Computed values

compound & system & method & remark & result \\
\hline
non-crystalline In–Ga–Zn oxide with [In]:[Ga]:[Zn] = 5:1:6 & O atom (bonded to 2 In and 1 Zn; 3.47 Å from the defect) at an O vacancy holding one H (charge -1; as H on metal; the missing O was bonded to 3 In and 1 Zn; nearest metals Zn at 1.7 Å, In at 1.9 Å, In at 2.7 Å, Zn at 3.1 Å and In at 3.2 Å) & LAK on r2SCAN geometries & such values missed their lab check; a learned potential made the glass; metals trap two of the electrons, and in HSE06 such forms are almost never as stable as charge +1 & ¹⁷O quadrupole coupling C_Q (eQV_zz/h) 3.73 MHz \\
amorphous Ga-Zn oxide (Ga:Zn = 1:2) & O atom (bonded to 1 Ga and 2 Zn; 1.97 Å from the defect) at interstitial H (charge -1; as a hydroxyl; nearest metals Zn at 2.4 Å, Zn at 2.4 Å, Ga at 2.5 Å, Zn at 2.9 Å and Zn at 3.1 Å) & LAK on r2SCAN geometries & such values missed their lab check; a learned potential made the glass; metals trap two of the electrons, and in HSE06 such forms are almost never as stable as charge +1; includes a lasting rearrangement of the glass & ¹⁷O quadrupole coupling C_Q (eQV_zz/h) 3.53 MHz \\
amorphous In-Zn mixed oxide with a molar In-to-Zn ratio of 1:3 & O atom (bonded to 1 In and 3 Zn; 2.75 Å from the defect) at interstitial H (charge +1; as a hydroxyl; nearest metals Zn at 2.4 Å, In at 2.5 Å, Zn at 2.5 Å, In at 2.6 Å and Zn at 3.0 Å) & DFT-r2SCAN & such values missed their lab check; a learned potential made the glass & ¹⁷O quadrupole coupling C_Q (eQV_zz/h) -2.68 MHz; asymmetry parameter of the nuclear quadrupole interaction 0.46 \\
non-crystalline In–Ga–Zn oxide with [In]:[Ga]:[Zn] = 1:4:1 & O atom (bonded to 2 Ga and 1 Zn at 1.82 to 2.00 Å), quenched structure 3, no defects & HSE06 on r2SCAN geometries & such values missed their lab check; a learned potential made the glass & ¹⁷O quadrupole coupling C_Q (eQV_zz/h) 6.04 MHz \\
non-crystalline In–Ga–Zn oxide with [In]:[Ga]:[Zn] = 3:2:1 & O atom (bonded to 2 In, 1 Ga and 1 Zn at 1.95 to 2.28 Å), quenched structure 3, no defects & HSE06 on r2SCAN geometries & such values missed their lab check; a learned potential made the glass & ¹⁷O quadrupole coupling C_Q (eQV_zz/h) 1.56 MHz \\
non-crystalline In–Ga–Zn oxide with [In]:[Ga]:[Zn] = 5:1:3 & O atom (bonded to 2 In and 2 Zn; 3.47 Å from the defect) at an O vacancy holding one H (charge -1; as H on metal; the missing O was bonded to 2 In and 2 Zn; nearest metals Zn at 1.7 Å, Zn at 2.0 Å, In at 2.3 Å, In at 2.4 Å and Ga at 3.5 Å) & DFT-r2SCAN & such values missed their lab check; a learned potential made the glass; it may ionize in a larger cell; metals trap two of the electrons, and in HSE06 such forms are almost never as stable as charge +1 & ¹⁷O quadrupole coupling C_Q (eQV_zz/h) 2.44 MHz; asymmetry parameter of the nuclear quadrupole interaction 0.89 \\
amorphous In-Ga mixed oxide with a molar In-to-Ga ratio of 1:1 & O atom (bonded to 2 In and 1 Ga; 3.68 Å from the defect) at interstitial H (charge +1; as a hydroxyl; nearest metals In at 2.4 Å, Ga at 2.4 Å, Ga at 2.5 Å, In at 2.6 Å and In at 3.8 Å) & DFT-r2SCAN & such values missed their lab check; a learned potential made the glass & ¹⁷O quadrupole coupling C_Q (eQV_zz/h) 5.16 MHz; asymmetry parameter of the nuclear quadrupole interaction 0.23 \\
non-crystalline In–Ga–Zn oxide with [In]:[Ga]:[Zn] = 2:1:3 & O atom (bonded to 1 In and 3 Zn at 1.90 to 2.20 Å), quenched structure 3, no defects & DFT-r2SCAN & such values missed their lab check; a learned potential made the glass & ¹⁷O quadrupole coupling C_Q (eQV_zz/h) -1.94 MHz; asymmetry parameter of the nuclear quadrupole interaction 0.54 \\
amorphous In-Ga oxide (In:Ga = 1:5) & O atom (bonded to 3 Ga; 3.08 Å from the defect) at an O vacancy (charge 0; the missing O was bonded to 1 In and 2 Ga; nearest metals In at 1.4 Å, Ga at 1.5 Å, Ga at 2.5 Å, In at 3.4 Å and Ga at 3.6 Å) & DFT-r2SCAN & such values missed their lab check; a learned potential made the glass & ¹⁷O quadrupole coupling C_Q (eQV_zz/h) 6.08 MHz; asymmetry parameter of the nuclear quadrupole interaction 0.25 \\
In$_{2}$O$_{3}$ with an amorphous structure & O atom (bonded to 4 In at 2.10 to 2.26 Å), quenched structure 5, no defects & DFT-r2SCAN & such values missed their lab check; a learned potential made the glass & ¹⁷O quadrupole coupling C_Q (eQV_zz/h) -1.20 MHz; asymmetry parameter of the nuclear quadrupole interaction 0.62 \\
Ga$_{2}$O$_{3}$ with an amorphous structure & O atom (bonded to 3 Ga; 3.17 Å from the defect) at an O vacancy (charge +2; the missing O was bonded to 4 Ga; nearest metals Ga at 2.0 Å, Ga at 2.1 Å, Ga at 2.5 Å, Ga at 2.7 Å and Ga at 3.1 Å) & HSE06 on r2SCAN geometries & such values missed their lab check; a learned potential made the glass & ¹⁷O quadrupole coupling C_Q (eQV_zz/h) 5.39 MHz \\
non-crystalline In–Ga–Zn oxide with [In]:[Ga]:[Zn] = 2:1:2 & O atom (bonded to 2 In and 1 Zn; 2.99 Å from the defect) at an O vacancy holding two H (charge 0; as two H on metals; the missing O was bonded to 1 In, 1 Ga and 1 Zn; nearest metals Ga at 1.7 Å, Zn at 2.1 Å, In at 2.2 Å, Zn at 3.4 Å and Ga at 3.5 Å) & LAK on r2SCAN geometries & such values missed their lab check; a learned potential made the glass & ¹⁷O quadrupole coupling C_Q (eQV_zz/h) 5.17 MHz \\
amorphous In-Zn mixed oxide with a molar In-to-Zn ratio of 5:1 & O atom (bonded to 2 In and 2 Zn at 1.91 to 2.18 Å), quenched structure 4, no defects & HSE06 on r2SCAN geometries & such values missed their lab check; a learned potential made the glass; the sign means little, as η is near 1 & ¹⁷O quadrupole coupling C_Q (eQV_zz/h) -2.32 MHz \\
non-crystalline In–Ga–Zn oxide with [In]:[Ga]:[Zn] = 1:1:4 & O atom (bonded to 1 In and 3 Zn; 2.92 Å from the defect) at an O vacancy holding two H (charge 0; as two H on metals; the missing O was bonded to 2 In and 2 Zn; nearest metals In at 2.0 Å, Zn at 2.1 Å, Zn at 2.2 Å, In at 2.9 Å and Ga at 3.1 Å) & LAK on r2SCAN geometries & such values missed their lab check; a learned potential made the glass & ¹⁷O quadrupole coupling C_Q (eQV_zz/h) 2.25 MHz \\
amorphous In-Zn oxide (In:Zn = 1:2) & O atom (bonded to 2 In and 2 Zn; 2.76 Å from the defect) at interstitial H (charge +1; as a hydroxyl; nearest metals Zn at 2.2 Å, In at 2.5 Å, In at 2.7 Å, Zn at 2.8 Å and Zn at 2.9 Å) & HSE06 on r2SCAN geometries & such values missed their lab check; a learned potential made the glass & ¹⁷O quadrupole coupling C_Q (eQV_zz/h) 2.96 MHz \\
non-crystalline In–Ga–Zn oxide with [In]:[Ga]:[Zn] = 2:3:1 & O atom (bonded to 1 In and 2 Ga at 1.87 to 2.14 Å), quenched structure 5, no defects & DFT-r2SCAN & such values missed their lab check; a learned potential made the glass & ¹⁷O quadrupole coupling C_Q (eQV_zz/h) 4.87 MHz; asymmetry parameter of the nuclear quadrupole interaction 0.69 \\